tetragonal Au$_{2}$CuIn (space group I4/mmm) by r2SCAN+SOC (remark: doubtful: it includes the strain energy of another functional's geometry) => energy relative to the Pmmn structure 17.36 meV/atom
orthorhombic PtCu (space group Cmmm) by vdW-DF3-opt1 (remark: doubtful: it includes the strain energy of another functional's geometry) => energy relative to the Pmmn structure -18.01 meV/atom
Cu2InSn (space group Pmc21) by r2SCAN+SOC (remark: doubtful: it includes the strain energy of another functional's geometry) => energy relative to the Pmmn structure 54.60 meV/atom
orthorhombic Ag$_{3}$Sn (space group Imm2) by RPA@r2SCAN => energy relative to the Pmmn structure 40.09 meV/atom
hexagonal MoNi$_{3}$ (space group P6$_{3}$/mmc) by RPA@r2SCAN => energy relative to the Pmmn structure 67.48 meV/atom